At the DFT (PBE) level, Al₂BiLaO₆ (space group R32) (-0.75% biaxial strain parallel to (0001)) shows a conduction-band effective mass of 0.33 mₑ. According to DFT (PBEsol), MoV₂NbS₆ (space group R3) has an average DOS within approximately ±0.2 eV of the Fermi level of 0.671 states/eV per atom, a spin polarisation in the vicinity of the Fermi level of 17.17 % and a largest on-site spin moment of 0.422 μB. At the DFT (PBEsol) level, LiCrPO4 (space group I-4) (remark: doubtful) shows a computed Eg of 0.8 eV. According to DFT (PBEsol), In3AlN2P2 (space group P3m1) has an atomic volume of 19 Å³ per atom. According to DFT (PBEsol), VTaNbC3 (space group P-3m1) (P-3m1 order with 33% unlike pairs) has a ΔEf of -0.6 eV/atom. At the SCAN level, La2FeAlO6 (space group P4/mmm) (remark: doubtful) shows a largest on-site spin moment of 3.892 μB. At the DFT (PBEsol) level, CaPbZr2O6 (space group Amm2) shows a computed Eg of 3.2 eV. At the rVV10 level, WSeTe (space group P3̄m1) shows an atomic volume of 24 Å³ per atom.